Computed values

rhombohedral Mn2Co12P7 (space group R-3); r²SCAN (remark: the magnetic order is undecided); magnetic moment: 0.0 μB per atom
hexagonal Pt9Si (space group P-62m); r²SCAN; magnetic moment: 0.0 μB per atom
hexagonal Ti6Cr6Ge5Sb (space group P-62m); r²SCAN; magnetic moment: 0.6 μB per atom
Al2Si (space group P4/mmm); r²SCAN; magnetic moment: 0.0 μB per atom
tetragonal Zr2Co2NiCuIn2 (space group P-4m2); r²SCAN; magnetic moment: 0.4 μB per atom
monoclinic SiTeSe (space group P2_1/m); rev-vdW-DF2; magnetic moment: 0.0 μB per atom
monoclinic PtSiO4 (space group P2_1/c); r²SCAN; magnetic moment: 0.0 μB per atom
tetragonal ThMnSiH (space group P4/nmm); r²SCAN; magnetic moment: 0.0 μB per atom